DFT results

Au (Fm-3m, No. 225), K_Au; r2SCAN (remark: not checked against measurements); solution energy (against bulk K): 0.60 eV
bixbyite In2O3, Cd_In, charge 0, spin 1/2, on the In site with 6 O at a mean 2.19 Å, about C2 symmetry, nucleus: Cd with 6 O at 2.14 to 2.35 Å, part of the defect, 2.14 Å from the atom with the most spin; HSE06; net spin on the atom (in its Voronoi cell): 0.089 electrons; net s spin on the atom (in its PAW sphere): -0.026 electrons; net p spin on the atom (in its PAW sphere): -0.020 electrons; net d spin on the atom (in its PAW sphere): 0.129 electrons; net f spin on the atom (in its PAW sphere): 0.001 electrons